Calculated properties

HfRuSr2O6 (I4/m, tetragonal), fluorine atom occupying an oxygen lattice site (4-fold site), dopant: F, 8.33% / AM05 (remark: doubtful: the average over energy may be far from the value at the Fermi level itself, and can even change the other way) / electronic density of states near the Fermi level (within about 0.4 eV): 0.345 states/eV per atom / spin polarisation in the vicinity of the Fermi level: -57.80 %
ordered W$_{0.875}$Mo$_{0.125}$ (C2/m, No. 12) / LAK / electronic density of states near the Fermi level (within about 0.4 eV): 0.397 states/eV per atom
Ge$_5$C (P-62m, No. 189), As$_{\mathrm{C}}$ defect, As doping level: 16.7% / GGA-PBE (remark: doubtful) / electronic density of states near the Fermi level (within about 0.4 eV): 0.137 states/eV per atom
NaSn$_3$ (Pm-3m, No. 221) / GGA-PBEsol / electronic density of states near the Fermi level (within about 0.4 eV): 0.454 states/eV per atom
TaWSSe$_3$ (P3m1, No. 156), Bi$_{\mathrm{S}}$ defect, 1 out of 4 / rev-vdW-DF2 / electronic density of states near the Fermi level (within about 0.4 eV): 0.352 states/eV per atom
Li$_4$PdCdIn$_2$ (R3m, No. 160), neutral Cd$_{\mathrm{Li}}$ defect (site 2 of 4), 32 atoms/cell / GGA-PBEsol / electronic density of states near the Fermi level (within about 0.4 eV): 0.334 states/eV per atom
Ir$_3$Co$_7$ (P3m1, No. 156), Ni$_{\mathrm{Co}}$ defect (site 6 of 7), Ni doping level: 14.3% / r²SCAN / electronic density of states near the Fermi level (within about 0.4 eV): 0.918 states/eV per atom / spin polarisation in the vicinity of the Fermi level: -37.34 % / total magnetic moment per cell: 12.57 μ_B / highest spin moment of any atom: 1.972 μ_B
ordered Zr$_{0.4}$Ti$_{0.6}$N (R-3m, No. 166), neutral V$_{\mathrm{Ti}}$ defect (site 1 of 2), 40 atoms/cell / r2SCAN+D3(BJ) / electronic density of states near the Fermi level (within about 0.4 eV): 0.349 states/eV per atom
NiCo2S4 (I41/amd), neutral Co interstitial, 28-atom cell / revTPSS / electronic density of states near the Fermi level (within about 0.4 eV): 0.443 states/eV per atom
Ge$_2$Si$_3$C$_3$Sn$_2$ (P3m1, No. 156), neutral Si$_{\mathrm{Ge}}$ defect (3-fold site), 30 atoms/cell / GGA-PBE / electronic density of states near the Fermi level (within about 0.4 eV): 0.069 states/eV per atom
molybdenum monocarbide (P6$_3$/mmc, No. 194) / optB86b-vdW / electronic density of states near the Fermi level (within about 0.4 eV): 0.356 states/eV per atom
ordered Hf$_{0.2}$Zr$_{0.4}$Ti$_{0.4}$N (I4/mmm, No. 139), Cl$_{\mathrm{N}}$ defect (next to 1 Ti and 5 Zr), Cl doping level: 20% / GGA-PBE (remark: doubtful: the average over energy may be far from the value at the Fermi level itself, and can even change the other way) / electronic density of states near the Fermi level (within about 0.4 eV): 0.396 states/eV per atom
WCrB$_8$ (C2/m, No. 12), neutral V$_{\mathrm{B}}$ defect (site 3 of 4), 30 atoms/cell / GGA-PBE / electronic density of states near the Fermi level (within about 0.4 eV): 0.255 states/eV per atom
bcc vanadium metal, Hf$_{\mathrm{V}}$ defect, 1 out of 32 / GGA-PBEsol / electronic density of states near the Fermi level (within about 0.4 eV): 1.626 states/eV per atom
ordered SnSSe$_{0.5}$Te$_{0.5}$ (Cm, No. 8) / LDA / electronic density of states near the Fermi level (within about 0.4 eV): 0.204 states/eV per atom
HfTi2VSi4 (Pmmm) / GGA-PBEsol / electronic density of states near the Fermi level (within about 0.4 eV): 0.610 states/eV per atom